Calculations on Ta(NH<sub>2</sub>)Br<sub>3</sub>* → TaBr<sub>3</sub>* + NH<sub>2</sub>* on TaN(10-11) (ε phase, N-term.) with rev-vdW-DF2 (remark: an earlier saddle may be higher; further bonds break past the saddle) yield a r(Ta···N) of the scissile bond in the transition structure of 3.60 Å, an absolute value of the transition-state imaginary frequency, frozen slab of 107 cm⁻¹, a q<sub>ads</sub>(TS), net Bader charge of -0.55 e and a ZPVE correction to the forward barrier height of -0.04 eV.